Calculated properties

Compound & Case & Method & Remark & Result \\
\hline
β-Si3N4(0001) with 6.0 NH2 and 6.0 NH per nm² & band of the bend of NH bonded to two Si (the 3rd highest in wavenumber of 3 such; one mode per cell) at the reacting site after the step N-H* + Si(nPr)Cl3 → N-Si(nPr)Cl2* + HCl, 1.5 nm² cell & rev-vdW-DF2 & not checked against measurements; the product may have lower forms & infrared intensity I⊥ (per cell, field perpendicular to the surface plane) 2.2 km/mol \\
amorphous InGaZnO4 with 6.9 OH per nm² & band of the twist of SiH2 bonded to two O (mixed with the bend of OH bonded to two Zn; one mode per cell) at the reacting site after the step O-H* + O-SiH2(NEt2)* → (O)2SiH2* + HNEt2 (earlier: SiH2(NEt2)2 binds at O-H and loses NEt2 as HNEt2), 1.2 nm² cell & DFT (PBEsol) & not checked against measurements; one small patch, and a learned potential made the glass; the product may have lower forms; rough, from few k-points & IIR per cell (in-plane, x + y) 22 km/mol \\
OH-terminated α-cristobalite SiO2(101) with 4.9 single Si-OH groups per nm² & band of the Si-O stretch of OH bonded to Si (mixed with the motion of the slab's own bonds; 3 modes per cell) at the reacting site after the step O-HfCl3* + HCOOH → O-HfCl2(O2CH)* + HCl (earlier: HfCl4 binds at O-H and loses Cl as HCl), slab model with a cell area of 1.6 nm² & DFT (PBEsol) & not checked against measurements; another conformer than in r2SCAN+rVV10; the product may have lower forms; rough, from few k-points & IIR per cell (in-plane, x + y) 260 km/mol \\
otherwise bare Si(001)-2×1 & band of the bend of SiH bonded to two Ge and Si (the lower in wavenumber of 2 such; one mode per cell) at the reacting site after the step SiH2* → SiH* + H* (bridging neighbouring atoms of two dimers in one row (Ge and Ge)), slab model with a cell area of 2.4 nm² & DFT (PBEsol) & not checked against measurements; the product may have lower forms; rough, from few k-points & IIR per cell (in-plane, x + y) 2.8 km/mol \\
OH-terminated α-Al2O3(0001) with 15.3 bridging OH nm⁻² & band of the O-H stretch of hydrogen-bonded OH bonded to two Al (the lower in wavenumber of 2 such; one mode per cell) at the reacting site after the step O-H* + MoOCl4 → O-MoOCl3* + HCl, slab model with a cell area of 1.4 nm² & r2SCAN+rVV10 & not checked against measurements; the product may have lower forms & infrared intensity I⊥ (per cell, field perpendicular to the surface plane) 78 km/mol \\
bare Ru(0001) & band of the skeletal bend at C bonded to O, two Ru and W (mixed with the Ru-O stretch of O bonded to C and Ru; one mode per cell) at the reacting site after the step W(CO)5* → W(CO)4* + CO* (earlier: W(CO)6 dissociates at its bond to CO), 1.0 nm² cell & rev-vdW-DF2 & not checked against measurements; the product may have lower forms & infrared intensity I⊥ (per cell, field perpendicular to the surface plane) 0.2 km/mol \\
bare Mo(110) & band of the Mo-O stretch of O bonded to C and three Mo (mixed with the skeletal bend at Mo bonded to 10 Mo and O; the lower in wavenumber of 2 such; one mode per cell) at the reacting site before the step OMe* + H* → MeOH (earlier: MeOH dissociates at a bond to H), 1.1 nm² cell & r2SCAN+rVV10 & not checked against measurements & infrared intensity I⊥ (per cell, field perpendicular to the surface plane) 0.1 km/mol \\
hydroxylated m-HfO2(-111) (2.3 terminal OH and 2.3 μ-OH per nm²) & band of the O-H stretch of hydrogen-bonded OH bonded to two Hf (the higher in wavenumber of 2 such; one mode per cell) at the reacting site before the step O-H* + O-MoO2Cl* → (O)2MoO2* + HCl (earlier: MoO2Cl2 binds at O-H and loses Cl as HCl), slab model with a cell area of 1.3 nm² & r2SCAN+rVV10 & not checked against measurements; other bonds also changed, which the equation doesn't show & infrared intensity I⊥ (per cell, field perpendicular to the surface plane) 24 km/mol \\
TiN(111), with a full layer of O in the places of the next N, and H on one O in three & band of the antisymmetric C-H stretch of CH3 bonded to Si (6 modes per cell) at the reacting site after the step O-H* + SiMe3(NMe2) → O-SiMe3* + HNMe2, 0.9 nm² cell & DFT (PBEsol) & not checked against measurements; an idealized termination; the product may have lower forms & infrared intensity I⊥ (per cell, field perpendicular to the surface plane) 2.4 km/mol \\
bare tungsten (110) substrate & band of the skeletal bend at C bonded to two C, N and two W (mixed with the symmetric W-C stretch of C bonded to two C, N and two W; the 3rd highest in wavenumber of 3 such; one mode per cell) at the reacting site after the step aniline → NHPh* + H* (aniline dissociates at a bond to H), slab model with a cell area of 1.1 nm² & r2SCAN+rVV10 & not checked against measurements; the product may have lower forms & infrared intensity I⊥ (per cell, field perpendicular to the surface plane) 0.2 km/mol \\
bare iridium (111) substrate & band of the antisymmetric N-C stretch of CH3 bonded to N (mixed with the rock of CH3 bonded to N; the 3rd highest in wavenumber of 3 such; 3 modes per cell) at the reacting site after the step Ti(NMe2)4 → Ti(NMe2)3* + NMe2*, slab model with a cell area of 1.0 nm² & DFT (PBEsol) & not checked against measurements; the product may have lower forms & infrared intensity I⊥ (per cell, field perpendicular to the surface plane) 0.2 km/mol \\